Computed values

a-Ga-Zn-O (cation ratio Ga:Zn = 2:1), Zn atom (with a share of the trapped electrons; neighbours O at 2.02 and 2.14 Å; H at 1.75 Å; nearest metal Ga at 2.42 Å; 1.16 Å from the defect) at an O vacancy with one H 2.3 Å away (charge -1; as H on metal; the missing O was bonded to 2 Ga and 1 Zn; the metals nearest to the vacant site are Zn at 1.2 Å, Ga at 1.7 Å, Ga at 2.5 Å, Ga at 3.0 Å and Ga at 3.1 Å) by HSE06 on r²SCAN geometries (remark: such values missed their lab check; a learned potential made the glass; metals trap two of the electrons) → zinc-67 quadrupolar coupling C_Q 20.3 MHz, electric field gradient asymmetry parameter 0.89
dissociation of adsorbed Si₃H₈ into SiH₃SiH₂SiH₂* and H* on Si-terminated CoSi₂(111) bearing 6.3 CH₂CHCH₂ per nm², lateral cell area: 1.12 nm² by harmonic transition-state theory on r²SCAN+rVV10//rev-vdW-DF2 (remark: the same calculation in rev-vdW-DF2 missed its lab check on clean surfaces' barriers; the barrier may be too high, as the path starts above the reactants' lowest state; the surface itself rearranges; the layer rearranges into a higher form than its reference, and a lower one may exist; the search may have missed a lower arrangement of the layer; a lower path may have been missed; only an estimate, as no saddle converged) → log10 of the reactive sticking coefficient at 300 °C, neglecting site blocking by the layer -15.0
SiC [F-43m], Ti on Si's site at the Si core of the 30° Shockley partial, Burgers vector 1/6⟨112⟩, line along ⟨110⟩, glide plane (111), core structure: glide set, with its core atoms paired along the line, one defect per 12.3 Å of line by dielectric-dependent r²SCAN hybrid on r²SCAN geometries (remark: the same calculation in r2SCAN missed its lab check in Si) → defect–dislocation interaction energy at defect charge q = 0, with attraction counted as positive 0.66 eV
Ti₃SiC₂ [P6₃/mmc, #194], substitutional Ca impurity at the Ti site, lowest-energy inequivalent site by optB86b-vdW on r²SCAN geometries (remark: not checked against measurements) → heat of solution of calcium (references: bulk Ca and bulk Ti) 3.02 eV
an isolated pair of neutral Re and Os atoms, lowest electronic state found, classical scattering by the repulsive part of the potential, by centre-of-mass energy by scalar-relativistic r²SCAN (remark: not checked against measurements) → momentum-transfer cross section at 100 eV 5.08 Å², momentum-transfer cross section at 300 eV 3.53 Å², momentum-transfer cross section at 1000 eV 2.17 Å², momentum-transfer cross section at 3000 eV 1.29 Å²
ZnSe:Cl (F-43m, N_Cl = 3.4×10²⁰ cm⁻³, 1.56% of Se sites), periodic dopants in the neutral charge state, lattice vectors of the r2SCAN-relaxed undoped host, spin-orbit effects omitted by DFT (r2SCAN) (remark: not checked against measurements) → EF − EC (undoped host with the same number of electrons in jellium) 0.878 eV
2H-MoS2 (P63/mmc) with Cl on 1.56% of the S sites (5.8×10²⁰ cm⁻³), bulk layered crystal, periodic array of neutral dopants, at the undoped r2SCAN+rVV10 lattice, site symmetry m, no spin-orbit coupling by r²SCAN on r²SCAN+rVV10 geometries (remark: not checked against measurements; another form is close in energy, and other methods may prefer it) → atom-projected weight of Cl at the conduction band edge EC 1.7 %, difference in conduction band edge energy between spin channels (minority minus majority) -0.007 eV
hydroxylated α-cristobalite SiO₂(101) (single silanols, 4.9 OH/nm²), band of the O-H stretch of OH bonded to Hf and Si (one mode per cell) at the reacting site after the step Hf-O-H* + ZnEt2 → Hf-O-ZnEt* + C2H6 (earlier: HfCl4 binds at O-H and loses Cl as HCl, then H2O replaces the grafted group's Cl with OH, releasing HCl (three times)), A_cell = 1.6 nm² by rev-vdW-DF2 (remark: such values missed their lab check in r2SCAN+rVV10; the product may have lower forms) → harmonic frequency 3557 cm^-1
NbC [Fm3̄m, #225], N bound to the C vacancy, N adjacent to 6 Nb, relative to the defect-free crystal and gas-phase N₂, pure C as reservoir for the removed C by r²SCAN+rVV10 on rescaled r²SCAN geometries (remark: not checked against measurements; the defect's cell may have distorted, which slightly raises its energy) → energy of solution ΔE_sol (ZPE not included) -1.13 eV, ZPE-corrected solution energy (ZPE from r2SCAN) -1.13 eV
the aqueous cleavage of the Si-Si bond of SiH(OH)-SiH2 in the ring SiH(OH)(SiH2)5 (a cluster model of amorphous silicon) by F⁻, 3 further explicit waters, etchant at 1 mol/L, associative path by ωB97M-V/SMD//B3LYP-D4 (remark: this method missed its lab check; no saddle was found, so a constrained structure stands in for it) → ΔG(separated reactants → TS2) for Si–Si bond cleavage at 25 °C 43.6 kJ/mol
HfO₂/GaN(0001) stack, Ga atom (bonded to 4 N at 1.86 to 2.05 Å; 1.9 Å from the defect's centre; 1.5 Å into the GaN from the interface at the N face (000-1) of GaN) at an N dangling bond (backed by three Ga) (charge -1; 1.1 Å into the GaN from the interface at the N face (000-1) of GaN) in a stack by r²SCAN ΔSCF on HSE06 geometries (remark: atoms' shifts narrowly missed their lab check; one small model of the interface) → Ga 2p core-level shift relative to the same atom in the defect-free structure -0.70 eV
P diffusion within the Σ5 symmetric tilt grain boundary with (310) boundary plane and [001] tilt axis in fcc Ir by DFT (r2SCAN) (remark: this method missed its lab check) → sum of migration energy along [001] and any defect formation energy 1.61 eV, sum of migration energy along [13̄0] and any defect formation energy 1.64 eV, activation energy difference relative to bulk diffusion, along the easiest direction -0.52 eV, activation energy in the easiest direction minus the bulk value, plus the segregation energy -2.88 eV
wurtzite GaN [P63mc], As on N's site next to F on N's site, net spin 1 μB at charge +1 and 0 μB at charge 0 by HISS (remark: one charge is never the lowest (negative U); such values missed their lab check) → reorganization energy in charge state +1, from the optimized geometry of charge state 0 1.09 eV, Huang–Rhys factor on the q = +1 potential energy surface, starting from the q = 0 structure 39, 1D effective phonon energy ħΩ, charge +1, +1/0 CCD 25 meV, reorganization energy in charge state 0, from the optimized geometry of charge state +1 1.20 eV, Huang–Rhys factor on the q = 0 potential energy surface, starting from the q = +1 structure 34, 1D effective phonon energy ħΩ, charge 0, +1/0 CCD 33 meV
thermal ALD of ScSi on Sc/Si-terminated ScSi(010) (axes c < a < b) from Sc(Me-amd)3, then SiH3N(CH3)2, doses: 10 Pa for 2 s then 100 Pa for 10 s, with 5 s purges, Me-amd: N,N'-dimethylacetamidinate by a mean-field microkinetic model on rev-vdW-DF2 (worse than guessing on published processes) (remark: this model missed its lab check; the model has no silicide that is richer in Si; the model has no sink for the precursor's carbon, so any that stays limits growth; no growth of ScSi, with solid C favoured; that may be false, as this functional puts deposition too far uphill) → net number of Sc atoms deposited per unit area per cycle at 100 °C 0.00 atoms/nm², net number of Sc atoms deposited per unit area per cycle at 200 °C 0.00 atoms/nm², net number of Sc atoms deposited per unit area per cycle at 300 °C 0.00 atoms/nm²
amorphous Si3N4 with 4.3 NH2 and 4.3 NH per nm², band of the wag of NH2 bonded to Si (mixed with the rock of CH3 bonded to Si; the lower in wavenumber of 2 such; one mode per cell) at the reacting site after the step N-H* + SiMe3(NMe2) → N-SiMe3* + HNMe2, 1.2 nm² cell by rev-vdW-DF2 (remark: not checked against measurements; one small patch, and a learned potential made the glass; the product may have lower forms; less sure, as it couples to atoms that were held) → surface-normal component of the infrared intensity per cell 29 km/mol
α-Al2O3 [R-3c], interstitial Ru, charge -1, spin 1/2, about C1 symmetry, nucleus: Al with 4 O at 1.78 to 2.00 Å and 1 Ru at 2.28 Å, 2.28 Å from the atom with the most spin by hybrid DFT (HSE06) (remark: this charge is never the stable one; the isotropic part lacks core polarization) → smallest-magnitude principal value of the ²⁷Al hyperfine tensor -17.2 MHz, intermediate-magnitude principal value of the ²⁷Al hyperfine tensor -19.6 MHz, largest-magnitude principal component of A(²⁷Al) -21.6 MHz